DFT results

When the C-Ti pair (C$_{\mathrm{O}}$–Ti$_{\mathrm{Hf}}$) in monoclinic HfO$_2$ (No. 14) (charge -2, on the O site with 4 Hf at 2.14 to 2.25 Å, atom: Hf with 6 O at 2.06 to 2.27 Å and 1 C at 2.17 Å, 2.2 Å from the defect) is calculated with r2SCAN meta-GGA, the ground-state partial charge on hafnium from Bader analysis is 2.52 e and the Δq$_{Bader}$(Hf) relative to the pristine bulk is -0.13 e.